First-principles data

Y3SbO3 (space group C2/m) was studied in r2SCAN, where its O a-axis RMS displacement at 298 K equals 0.086 Å, its u$_{rms}$(O) along b at 298 K equals 0.078 Å and its root mean square atomic displacement (O, ∥ c, 298 K) equals 0.101 Å.

Within r²SCAN+rVV10, tetragonal PrTeCl (space group P4/nmm) is found to have a root mean square atomic displacement (Pr, ∥ c, 298 K) of 0.086 Å, a root mean square atomic displacement (Pr, ⊥ c, 298 K) of 0.088 Å, a root mean square atomic displacement (Te, ∥ c, 298 K) of 0.085 Å, a root mean square atomic displacement (Te, ⊥ c, 298 K) of 0.092 Å, a root mean square atomic displacement (Cl, ∥ c, 298 K) of 0.099 Å and a root mean square atomic displacement (Cl, ⊥ c, 298 K) of 0.095 Å.

β-boron suboxide was studied in r2SCAN, where its B a-axis RMS displacement at 298 K equals 0.053 Å, its u$_{rms}$(B) along b at 298 K equals 0.056 Å, its root mean square atomic displacement (B, ∥ c, 298 K) equals 0.054 Å, its O a-axis RMS displacement at 298 K equals 0.047 Å, its u$_{rms}$(O) along b at 298 K equals 0.066 Å and its root mean square atomic displacement (O, ∥ c, 298 K) equals 0.050 Å.

orthorhombic BaMnO$_{2}$Br (space group Cmcm) was studied in r²SCAN+U, where its O a-axis RMS displacement at 298 K equals 0.085 Å, its u$_{rms}$(O) along b at 298 K equals 0.148 Å, its root mean square atomic displacement (O, ∥ c, 298 K) equals 0.083 Å, its Br a-axis RMS displacement at 298 K equals 0.122 Å, its u$_{rms}$(Br) along b at 298 K equals 0.140 Å and its root mean square atomic displacement (Br, ∥ c, 298 K) equals 0.132 Å.

Within r²SCAN+U, orthorhombic TmVO$_{3}$ (space group Pnma) is found to have a Tm a-axis RMS displacement at 298 K of 0.058 Å, a u$_{rms}$(Tm) along b at 298 K of 0.071 Å, a root mean square atomic displacement (Tm, ∥ c, 298 K) of 0.067 Å, a V a-axis RMS displacement at 298 K of 0.054 Å, a u$_{rms}$(V) along b at 298 K of 0.057 Å and a root mean square atomic displacement (V, ∥ c, 298 K) of 0.057 Å.

tetragonal MgHg$_{3}$Te$_{4}$ (space group I$\bar{4}$2m) was studied in r²SCAN+rVV10, where its root mean square atomic displacement (Mg, ∥ c, 298 K) equals 0.155 Å, its root mean square atomic displacement (Mg, ⊥ c, 298 K) equals 0.157 Å, its root mean square atomic displacement (Hg, ∥ c, 298 K) equals 0.207 Å, its root mean square atomic displacement (Hg, ⊥ c, 298 K) equals 0.206 Å, its root mean square atomic displacement (Te, ∥ c, 298 K) equals 0.150 Å and its root mean square atomic displacement (Te, ⊥ c, 298 K) equals 0.153 Å.

Within r²SCAN+rVV10, tetragonal MgAl$_{2}$Te$_{4}$ (space group I$\bar{4}$) is found to have a root mean square atomic displacement (Mg, ∥ c, 298 K) of 0.140 Å, a root mean square atomic displacement (Mg, ⊥ c, 298 K) of 0.128 Å, a root mean square atomic displacement (Al, ∥ c, 298 K) of 0.112 Å, a root mean square atomic displacement (Al, ⊥ c, 298 K) of 0.119 Å, a root mean square atomic displacement (Te, ∥ c, 298 K) of 0.117 Å and a root mean square atomic displacement (Te, ⊥ c, 298 K) of 0.117 Å.

Within r²SCAN+rVV10, triclinic MgGaAlTe$_{2}$Se$_{2}$ (space group P1) is found to have an Al a-axis RMS displacement at 298 K of 0.120 Å, a u$_{rms}$(Al) along b at 298 K of 0.119 Å, a root mean square atomic displacement (Al, ∥ c, 298 K) of 0.110 Å, a Te a-axis RMS displacement at 298 K of 0.116 Å, a u$_{rms}$(Te) along b at 298 K of 0.112 Å and a root mean square atomic displacement (Te, ∥ c, 298 K) of 0.118 Å.

Within r²SCAN+rVV10, orthorhombic TcCl$_{4}$ (technetium tetrachloride) (space group Pbca) is found to have a Tc a-axis RMS displacement at 298 K of 0.102 Å, a u$_{rms}$(Tc) along b at 298 K of 0.126 Å, a root mean square atomic displacement (Tc, ∥ c, 298 K) of 0.119 Å, a Cl a-axis RMS displacement at 298 K of 0.136 Å, a u$_{rms}$(Cl) along b at 298 K of 0.155 Å and a root mean square atomic displacement (Cl, ∥ c, 298 K) of 0.149 Å.

Ba7Br2Cl12 (space group P-6) was studied in r²SCAN+rVV10, where its root mean square atomic displacement (Ba, ∥ c, 298 K) equals 0.129 Å, its root mean square atomic displacement (Ba, ⊥ c, 298 K) equals 0.125 Å, its root mean square atomic displacement (Br, ∥ c, 298 K) equals 0.208 Å, its root mean square atomic displacement (Br, ⊥ c, 298 K) equals 0.180 Å, its root mean square atomic displacement (Cl, ∥ c, 298 K) equals 0.133 Å and its root mean square atomic displacement (Cl, ⊥ c, 298 K) equals 0.131 Å.

orthorhombic Tl$_{2}$PbCu(NO$_{2}$)$_{6}$ (space group Fmmm) was studied in r2SCAN, where its Cu a-axis RMS displacement at 298 K equals 0.099 Å, its u$_{rms}$(Cu) along b at 298 K equals 0.108 Å, its root mean square atomic displacement (Cu, ∥ c, 298 K) equals 0.139 Å, its N a-axis RMS displacement at 298 K equals 0.134 Å, its u$_{rms}$(N) along b at 298 K equals 0.128 Å and its root mean square atomic displacement (N, ∥ c, 298 K) equals 0.133 Å.

Within r2SCAN, trigonal CaMg$_{2}$P$_{2}$ (space group P$\bar{3}$m1) is found to have a root mean square atomic displacement (Ca, ∥ c, 298 K) of 0.091 Å, a root mean square atomic displacement (Ca, ⊥ c, 298 K) of 0.095 Å, a root mean square atomic displacement (Mg, ∥ c, 298 K) of 0.092 Å, a root mean square atomic displacement (Mg, ⊥ c, 298 K) of 0.090 Å, a root mean square atomic displacement (P, ∥ c, 298 K) of 0.084 Å and a root mean square atomic displacement (P, ⊥ c, 298 K) of 0.081 Å.

Within r2SCAN, monoclinic K$_{2}$SrP$_{2}$O$_{6}$ (space group C2/m) is found to have a P a-axis RMS displacement at 298 K of 0.081 Å, a u$_{rms}$(P) along b at 298 K of 0.087 Å, a root mean square atomic displacement (P, ∥ c, 298 K) of 0.078 Å, an O a-axis RMS displacement at 298 K of 0.120 Å, a u$_{rms}$(O) along b at 298 K of 0.129 Å and a root mean square atomic displacement (O, ∥ c, 298 K) of 0.123 Å.

orthorhombic Tm$_{2}$Ni$_{2}$Al (space group Immm) was studied in r2SCAN, where its Tm a-axis RMS displacement at 298 K equals 0.090 Å, its u$_{rms}$(Tm) along b at 298 K equals 0.080 Å, its root mean square atomic displacement (Tm, ∥ c, 298 K) equals 0.085 Å, its Ni a-axis RMS displacement at 298 K equals 0.083 Å, its u$_{rms}$(Ni) along b at 298 K equals 0.092 Å and its root mean square atomic displacement (Ni, ∥ c, 298 K) equals 0.098 Å.

tetragonal Ti$_{2}$Ni$_{2}$Sn (space group P4$_{2}$/mnm) was studied in r2SCAN, where its root mean square atomic displacement (Ti, ∥ c, 298 K) equals 0.072 Å, its root mean square atomic displacement (Ti, ⊥ c, 298 K) equals 0.074 Å, its root mean square atomic displacement (Ni, ∥ c, 298 K) equals 0.077 Å, its root mean square atomic displacement (Ni, ⊥ c, 298 K) equals 0.069 Å, its root mean square atomic displacement (Sn, ∥ c, 298 K) equals 0.074 Å and its root mean square atomic displacement (Sn, ⊥ c, 298 K) equals 0.066 Å.

orthorhombic LaAu (space group Pnma) was studied in r2SCAN, where its La a-axis RMS displacement at 298 K equals 0.106 Å, its u$_{rms}$(La) along b at 298 K equals 0.104 Å, its root mean square atomic displacement (La, ∥ c, 298 K) equals 0.107 Å, its Au a-axis RMS displacement at 298 K equals 0.119 Å, its u$_{rms}$(Au) along b at 298 K equals 0.103 Å and its root mean square atomic displacement (Au, ∥ c, 298 K) equals 0.113 Å.